Simulation summary

According to r²SCAN, B1 Ir1 N1 Sr1 in No. 129 has a reflectance (450 nm) of 50 %, a reflectance (550 nm) of 58 %, a reflectance (633 nm) of 51 % and a reflectance (650 nm) of 50 %.
At the r²SCAN level, NaMo6Se8 in R-3 shows a wavelength (dip in reflectance) of 460 nm and a reflectance (dip in reflectance) of 36 %.
At the r²SCAN level, Al3 Co8 Ge1 Mn4 in No. 166 shows a states at the Fermi level per eV per atom of its element (Mn 3d) of 0.49, a states at the Fermi level per eV per atom of its element (Co 3d) of 0.47, a states at the Fermi level per eV per atom of its element (Al 3p) of 0.12, a states at the Fermi level per eV per atom of its element (Ge 4s) of 0.012 and a states at the Fermi level per eV per atom of its element (Ge 4p) of 0.14.
At the r²SCAN+rVV10 level, Cd1 Cl3 Fr1 in No. 221 shows an energy of formation of -1.84 eV/atom.
At the r²SCAN level, MgHf2Zr3 in P4/mmm shows a permittivity at 633 nm (ε1) of -4.5 and a permittivity at 633 nm (ε2) of 22.
According to r²SCAN, Mg1 Sn1 Ta1 in No. 129 has a unscreened plasma energy of free electrons of 4.02 eV, a least unscreened plasma energy over polarisations of 1.93 eV, a lowest plasmon of 16.45 eV, a sunlight absorbed by an opaque piece of 52 %, a daylight through a 10 nm film of 24 % and a width of hyperbolic range of 0.11 eV.
According to HSE06, Cl7 Cu2 Pb2 in No. 12 has a sizes of the largest moments within atomic spheres (Cu) of 0.36 μB and a sizes of the largest moments within atomic spheres (Cl) of 0.11 μB.
According to r²SCAN, Mg3 Zr1 in No. 129 has a mean Bader charge (Mg) of 0.09 e and a mean Bader charge (Zr) of -0.27 e.